First-principles data

crystal  symmetry  functional  bulk elastic modulus [GPa]
RbAu₃Te₂  P3̄m1  DFT-PBEsol  14
Al₃NPAs  Imm2  PET-MAD-S 1.6 (machine-learned potential)  101
ordered Cs₀.₅Rb₀.₅Au  P4/mmm  PET-OMAD-S (machine-learned potential)  16
AgAuCu₂Sn₈  I4/mmm  SevenNet-l3i5 (machine-learned potential)  59
Mg₂ZrTi₃O₁₀  Cm  SevenNet-0+D3(BJ) (machine-learned potential)  155
RbCa2TaO5  Immm  DFT-PBEsol  117
ZrWGeS₆  P3m1  rVV10  44
Ag₂CdSiS₄  I4̄2m  HISS  64
Pb₂CdS₃  P3̄m1  PET-OMat-S (machine-learned potential)  57
MgTaPt2  P4/mmm  DFT-PBEsol  181
AsSe₄SF  P1  rVV10  18
PtAuBi₃  P2₁/m  DFT-PBEsol  66